compound & space group & theory & remark & energy of mixing from MgK2ZnF6 and MgK2ZnH6 in the Fm-3m structure [meV/atom] \\
\hline
MgK2ZnH2F4 & I4/mmm & DFT (r2SCAN) & doubtful: the cell and its end members may not have kept one structure & -33.91 \\
MgK2ZnH5F & I4mm & PET-MAD-S 1.6 (machine-learned potential) & doubtful: the cell and its end members may not have kept one structure & -10.65 \\